Computed values

Formula  System  Theory  Remark  Hf 4f7/2 XPS binding energy referred to the vacuum level of the surface before adsorption and calibrated to a single measured peak [eV]
aminated m-HfO2(001) with 3.8 bridging NH2/nm² and 3.8 bridging OH/nm²  surface Hf atom (bonded to 5 O and N, and to Cl of the adsorbate; 1.2 Å below the adsorbate-free surface's top heavy atom) beside the adsorbed product of the step N-H* + HfCl4 → N-HfCl3* + HCl, surface coverage 0.95 nm⁻²  PBEsol ΔSCF on r²SCAN+rVV10 geometries  its lab check passed, but had no case like this; the surface is metastable, as it has a lower form; its calibration, in a metal, may not carry over; the product may have lower forms; less sure for a transition metal in a compound  20.20